Simulation summary

Q: What does r2SCAN meta-GGA give for orthorhombic zinc silicon nitride (+5.4% [100]/[010] shear strain)?
A: The absorption edge at α = 10 μm⁻¹ is 5.299 eV, the reflectance (589 nm) is 14.28 %, the real refractive index (589 nm) is 2.215, the 589 nm extinction coefficient is 0.000, the real refractive index (193 nm) is 2.866 and the 193 nm extinction coefficient is 0.875.
When ZnSiN2 (Pna21) is measured, the refractive index is 2.179 (film, at 676.4 nm, in the basal plane, TE min guided mode, assumed to be n_x).